Simulation summary

- magnesium cadmium boride Mg$_{3}$CdB$_{8}$ (space group P6/mmm, no. 191): vdW-DF-cx (remark: doubtful: it includes the strain energy of another functional's geometry) mixing energy relative to MgB$_{2}$ and CdB$_{2}$ in the P6/mmm structure 7.234 meV per atom